Crystal & System & Theory & Remark & log₁₀ of the uptake-rate ratio of oxidized Cu to SiO₂ at 150 °C & log₁₀ of the uptake-rate ratio of oxidized Cu to SiO₂ at 250 °C & log₁₀ of the uptake-rate ratio of oxidized Cu to SiO₂ at 350 °C \\
\hline
(100) face of Cu₂O with 5.6 bridging OH groups per square nanometer, as a model of natively oxidized copper, against amorphous SiO₂ with 4.1 OH groups per square nanometer & initial uptake of HfCl4 after the inhibitor butanethiol (100 Pa; a full layer wherever it stays), partial pressure of the precursor: 10 Pa & transition-state theory on HSE06-D3(BJ)//r2SCAN+rVV10 (no better than guessing on published processes) & r2SCAN+rVV10 missed its lab check on sticking probabilities; first steps on ideal surfaces, not a film's selectivity; one patch of a glass that a learned potential made; the slab has a lower form; this approach missed its lab check on selectivity; uptake on oxidised Cu may be too low & -43.3 & -35.8 & -30.7 \\